Compound & Symmetry & Method & n (E ∥ a, λ = 589 nm) & Refractive index at 589 nm for light polarized along b & Refractive index along the c axis at 589 nm \\
\hline
RbAu$_{2}$As & Cmcm & r2SCAN+rVV10 shifted to the HSE06 gap & 4.59 & 2.76 & 2.98 \\